DFT results

compound, case, theory, remark, "electron affinity (from the bulk band edge, mean of both faces) [eV]"
"free-standing HfO₂ slab (parent phase: tetragonal P42/nmc, orientation: (110), cation layers: 2)", "hkl relative to a 3.6 Å × 3.6 Å × 5.2 Å cell, unpassivated, symmetry enforced", HSE06 on r²SCAN+rVV10 geometries, not checked against measurements; keeps its phase only while its symmetry is held; the k-mesh can miss a band edge, 2.16